Computed values

PBE+D3(BJ) predicts that 2H-WSe2 (biaxial ε_∥ = +2%, (0001) plane) has a total (electronic + ionic) dielectric constant of 13.5. Experiment gives unstrained WSe2 (P63/mmc) a static permittivity of 9 (along c).

GGA-PBEsol gives Bi1 Cl1 O2 Pb1 (Cmcm, orthorhombic) (biaxial ε_∥ = -3%, (100) plane) a total (electronic + ionic) dielectric constant of 23.2.